Computed values

Within WC, NbWTi2O8 (space group No. 8) is found to have a near-Fermi-level density of states (DOS, window half-width ≈ 0.4 eV) of 0.212 states/eV per atom.
Within r2SCAN, La2Ni8GaCu (space group No. 187) (remark: doubtful) is found to have a near-Fermi-level density of states (DOS, window half-width ≈ 0.4 eV) of 0.776 states/eV per atom.
Within PBEsol, PbRu3O8 (space group C2/m) (-3% uniaxial strain along [001]) is found to have a near-Fermi-level density of states (DOS, window half-width ≈ 0.4 eV) of 0.587 states/eV per atom, an energy relative to the unstrained structure of 3.053 meV per atom and an axial stress under uniaxial loading (tensile positive) of -2.709 GPa.
Re4As6S3 (space group R3m) was studied in PBEsol (remark: doubtful), where its near-Fermi-level density of states (DOS, window half-width ≈ 0.4 eV) equals 0.098 states/eV per atom.
Within LDA, FeZnAsCl (space group No. 8) (-1.2% biaxial strain in the (001) plane) (remark: doubtful) is found to have a near-Fermi-level density of states (DOS, window half-width ≈ 0.4 eV) of 0.938 states/eV per atom.
CdTe (space group No. 139) was studied in PBE (remark: doubtful), where its near-Fermi-level density of states (DOS, window half-width ≈ 0.4 eV) equals 0.375 states/eV per atom.
Within PBEsol, Mn9InGa2 (space group No. 189) (+2% biaxial strain in the (0001) plane) (remark: doubtful) is found to have a near-Fermi-level density of states (DOS, window half-width ≈ 0.4 eV) of 1.229 states/eV per atom, an electron spin polarization in an energy window around EF of -11.72 %, a largest local magnetic moment (spin contribution) of 1.018 μ_B, an energy relative to the unstrained structure of 10.46 meV per atom and an average in-plane stress (tensile positive) of 6.853 GPa.
WMoB4 (space group No. 164) (P-3m1 order with 14% unlike pairs) was studied in PBE, where its near-Fermi-level density of states (DOS, window half-width ≈ 0.4 eV) equals 0.287 states/eV per atom.
Within PBE, Fe2HfSi2 (space group Pbcm) (-4.5% biaxial strain in the (100) plane, other dimensions held) is found to have a near-Fermi-level density of states (DOS, window half-width ≈ 0.4 eV) of 0.600 states/eV per atom, an electron spin polarization in an energy window around EF of -6.62 %, a largest local magnetic moment (spin contribution) of 0.955 μ_B and an average in-plane stress (tensile positive) of -27.40 GPa.
HfTaAl3C4 (space group No. 187) (on the lattice of HfZrAl3C4) was studied in PBEsol, where its near-Fermi-level density of states (DOS, window half-width ≈ 0.4 eV) equals 0.140 states/eV per atom.
ReAl6 (space group No. 63) (+1.6% uniaxial strain along [100]) was studied in PBEsol, where its near-Fermi-level density of states (DOS, window half-width ≈ 0.4 eV) equals 0.244 states/eV per atom.
TaNbMo2Co12 (space group No. 187) (+1% biaxial strain in the (0001) plane) was studied in LAK (remark: doubtful), where its near-Fermi-level density of states (DOS, window half-width ≈ 0.4 eV) equals 0.773 states/eV per atom, its electron spin polarization in an energy window around EF equals -18.43 % and its largest local magnetic moment (spin contribution) equals 1.094 μ_B.
Within PBEsol, RbAu4In2 (space group No. 140) (+1.6% uniaxial strain along [001], other dimensions held) is found to have a near-Fermi-level density of states (DOS, window half-width ≈ 0.4 eV) of 0.364 states/eV per atom and an axial stress under uniaxial loading (tensile positive) of 2.442 GPa.
Cr2AlO4 (space group No. 141) was studied in PBE (remark: doubtful), where its near-Fermi-level density of states (DOS, window half-width ≈ 0.4 eV) equals 0.479 states/eV per atom.
Within PBEsol, Al3O4 (space group Fd-3m) (remark: doubtful) is found to have a near-Fermi-level density of states (DOS, window half-width ≈ 0.4 eV) of 0.238 states/eV per atom.
Within MS2, NbSiC2 (space group No. 156) (-1.2% uniaxial strain along [0001]) is found to have a near-Fermi-level density of states (DOS, window half-width ≈ 0.4 eV) of 0.205 states/eV per atom.
Within PBE, AuCu9Ga2 (space group P3m1) is found to have a near-Fermi-level density of states (DOS, window half-width ≈ 0.4 eV) of 0.305 states/eV per atom.
ZrCo6Ge3Si3 (space group P-6m2) (+0.8% uniaxial strain along [1-100]) was studied in LAK, where its near-Fermi-level density of states (DOS, window half-width ≈ 0.4 eV) equals 0.503 states/eV per atom.
Within r2SCAN+rVV10, SnGe2O3 (space group No. 123) is found to have a near-Fermi-level density of states (DOS, window half-width ≈ 0.4 eV) of 0.241 states/eV per atom.
Ga4NPAs2 (space group No. 38) (Imm2 order with 50% unlike pairs) was studied in PW91 (remark: doubtful), where its near-Fermi-level density of states (DOS, window half-width ≈ 0.4 eV) equals 0.102 states/eV per atom.
W3MoSi8 (space group No. 12) (at 2 GPa) was studied in PBE, where its near-Fermi-level density of states (DOS, window half-width ≈ 0.4 eV) equals 0.134 states/eV per atom.
Within PBE+D3(BJ), Sn2Mo2S7Se (space group No. 156) (+0.5% uniaxial strain along [11-20]) is found to have a near-Fermi-level density of states (DOS, window half-width ≈ 0.4 eV) of 0.188 states/eV per atom, an energy relative to the unstrained structure of 0.193 meV per atom and an axial stress under uniaxial loading (tensile positive) of 0.717 GPa.
Within r2SCAN+rVV10, TaSi5Ge6 (space group P-4m2) is found to have a near-Fermi-level density of states (DOS, window half-width ≈ 0.4 eV) of 0.286 states/eV per atom.
Within PBE, FeO2 (space group No. 227) is found to have a near-Fermi-level density of states (DOS, window half-width ≈ 0.4 eV) of 0.689 states/eV per atom, an electron spin polarization in an energy window around EF of -99.63 % and a largest local magnetic moment (spin contribution) of 1.798 μ_B.
Ta2TiCo9 (space group No. 164) (+2.4% uniaxial strain along [0001]) was studied in WC, where its near-Fermi-level density of states (DOS, window half-width ≈ 0.4 eV) equals 1.230 states/eV per atom.
Cu6SeS5 (space group No. 156) (at 4.5 GPa) was studied in PBE+D3(BJ), where its near-Fermi-level density of states (DOS, window half-width ≈ 0.4 eV) equals 0.315 states/eV per atom.
Within PBE+D3(BJ), AgCu3O8 (space group No. 38) is found to have a near-Fermi-level density of states (DOS, window half-width ≈ 0.4 eV) of 0.614 states/eV per atom.
Within PBE, WO2 (space group P21/c) is found to have a near-Fermi-level density of states (DOS, window half-width ≈ 0.4 eV) of 0.236 states/eV per atom.
Within PBEsol, Ta3Al3C5 (space group No. 194) (+1% uniaxial strain along [1-100], other dimensions held) is found to have a near-Fermi-level density of states (DOS, window half-width ≈ 0.4 eV) of 0.264 states/eV per atom, an energy relative to the unstrained structure of 1.216 meV per atom and an axial stress under uniaxial loading (tensile positive) of 4.440 GPa.
HfZr5N6 (space group No. 12) was studied in PBEsol, where its near-Fermi-level density of states (DOS, window half-width ≈ 0.4 eV) equals 0.303 states/eV per atom.
Co2Si-type Ni2Ge was studied in WC, where its near-Fermi-level density of states (DOS, window half-width ≈ 0.4 eV) equals 0.487 states/eV per atom.
Hf3Nb4C3N4 (space group No. 8) (-0.5% uniaxial strain along [010]) was studied in r2SCAN, where its near-Fermi-level density of states (DOS, window half-width ≈ 0.4 eV) equals 0.312 states/eV per atom, its energy relative to the unstrained structure equals 0.456 meV per atom and its axial stress under uniaxial loading (tensile positive) equals -2.330 GPa.